α-cristobalite SiO2(101) slab with 4.9 single Si–OH groups per square nanometer of surface, reaction O-SiH3* + OH → O-SiH2(OH)* + H (ligand's substitution by a radical; following O-H* + SiH3(NiPr2) → O-SiH3* + HNiPr2; the grafted Si is bonded to one O of the surface), computational cell spanning 1.63 nm^2 by HSE06-D3(BJ)//r2SCAN+rVV10 with a ωB97M-V cluster correction (remark: not checked against measurements) -> reaction energy (from the separated reactants to the separated products) -2.04 eV, reaction energy (from the separated reactants to the adsorbed products, before desorption) -2.07 eV, desorption energy of the gaseous product 0.03 eV
the reaction Al(CH3CH(CH2)CH3)Br2* → Al(CH3CH(CH2)CH3)Br* + Br* on Al-terminated D023-ZrAl3(110) by RPBE//rev-vdW-DF2 (remark: this method puts whole depositions too far uphill) -> reaction energy (each species adsorbed separately) -0.25 eV
(110) surface of germanium with one F atop every top-layer Ge atom, etch step F(g) → F (on its neighbour Ge), with the surface's Ge-Ge parted (the first reaction of F• near the Ge-Ge chain bond of (*Ge)(*GeF)2GeF), in-plane supercell area: 1.36 nm2 by RPBE//r2SCAN+rVV10 (remark: not checked against measurements) -> reaction energy (from the separated reactants to the product) -2.86 eV
elementary step Ir(cyclo[C(CH2)CHCHCHCH])(COD)* → Ir(COD)* + cyclo[C(CH2)CHCHCHCH]* over Ir(100), cod: 1,5-cyclooctadiene by RPBE//rev-vdW-DF2 (remark: this method puts whole depositions too far uphill; an adsorbate's ring lies on the surface, and has nearly left its metal) -> reaction energy (each species adsorbed separately) -1.69 eV
reaction HCOOH* → COOH* + H* on Ru(0001) precovered with 1.3 DMPD per nm², 1.59 nm² cell, dmpd: 2,4-dimethylpentadienyl by r2SCAN+rVV10//rev-vdW-DF2 (remark: not checked against measurements) -> reaction energy (each species adsorbed separately) -0.98 eV
elementary step N2O* → N2* + O* on CH2CHCH2-covered Mo(110) with 2.7 preadsorbed CH2CHCH2 per nm², periodic surface cell of 1.12 square nanometres by RPBE//rev-vdW-DF2 (remark: not checked against measurements; an adsorbed state may be short-lived; it may split as it lands) -> reaction energy (each species adsorbed separately) -3.02 eV
HI* + O* → OH* + I* step on the Al-terminated (10-11) facet of Ni2Al3 by RPBE//rev-vdW-DF2 (remark: not checked against measurements) -> reaction energy (each species adsorbed separately) -1.61 eV
reaction CO* → C* + O* on Al/Cu-terminated θ-CuAl2(101) by rev-vdW-DF2 (remark: not checked against measurements; the surface itself rearranges) -> reaction energy (each species adsorbed separately) -1.52 eV